compound, symmetry, functional, result
Ba6Ca3SiSb2N2, P-3m1, r2SCAN+rVV10, V/N 30 Å³/atom
Ta3Bi5, Cccm, r2SCAN+rVV10, ΔHf 0.0 eV atom⁻¹